hybrid DFT (HSE06) gives a neutral vacant La site in La₂Pt₃AgSn₄ (space group P4̄m2) (calculated in a cell of 30 atoms) an electronic density of states near the Fermi level (within about 0.4 eV) of 0.382 states/eV per atom.